SCAN gives a sheet of NbWS<sub>4</sub> an electron work function of 6.10 eV. r²SCAN gives β-AlGaO<sub>3</sub> (100) in C2/m, #12 (11.9 Å film) an electron affinity (EA) of 3.34 eV. HSE06@PBE gives a sheet of Ga2SeS in P3m1 (3 layers) (remark: doubtful) a VBM depth below vacuum of 6.32 eV. LDA predicts that SnSeS (110) in Imma, #74 (13.5 Å film) has a computed lowest direct band-gap energy E<sub>dir</sub> of 0.337 eV.